Simulation summary

formula  symmetry  theory  remark  result
Sr2YAsO6  Fm-3m  DFT (r2SCAN)  -  K0 159 GPa
SrAu2Te2  P-3m1  r2SCAN+rVV10  -  elastic constant C11 119 GPa; elastic constant C12 61.4 GPa; elastic constant C13 21.7 GPa; elastic constant C33 34.1 GPa; elastic constant C44 7.7 GPa; elastic constant C14 1.5 GPa
K3WS4  Pnma, No. 62  r2SCAN+rVV10  -  potassium 3p occupation number per atom 6.0; VBM-referenced center of mass of the occupied K 3p partial DOS -15.04 eV; tungsten 5d occupation number per atom 4.7; sulfur 3p occupation number per atom 4.8; VBM-referenced center of mass of the occupied S 3p partial DOS -3.88 eV
TaNi2Se2S  P21/m, No. 11  r2SCAN+rVV10  -  shear modulus 24.7 GPa; Young's modulus 62.7 GPa; lateral contraction ratio ν 0.27; crystal density 7.28 g/cc; bulk modulus −V(∂P/∂V) 34.4 GPa; universal anisotropic index 5.4
Sc4InBiN2  P-6m2  DFT (r2SCAN)  metallic, and in good metals electrons carry most of the heat  Pugh's ratio B/G 1.67; longitudinal elastic wave velocity (vl) 5.53 km s⁻¹; transverse sound velocity 3.19 km s⁻¹; mean acoustic wave velocity 3.54 km s⁻¹; Debye temperature (ΘD) 407 K; amorphous limit of the lattice thermal conductivity 0.99 W/m-K
Li2Th2As3O  P4/nmm, No. 129  DFT (r2SCAN)  -  calculated bandgap 0.00 eV
Sm3Ru2Ge4  C2/m, No. 12  DFT (r2SCAN)  -  CIELAB lightness 73; a* coordinate in CIELAB color space 0.00; CIELAB b* (+ yellow, − blue) 1; C*ab 1
Rb3TbEr2S6  C2/m, No. 12  r2SCAN+rVV10 shifted to the HSE06 gap  -  zero-frequency electronic refractive index 2.15; optical dielectric constant 4.62; refractive index at 589 nm 2.24; long-wavelength Δn 0.083; optical birefringence at 589 nm 0.105; Abbe number 16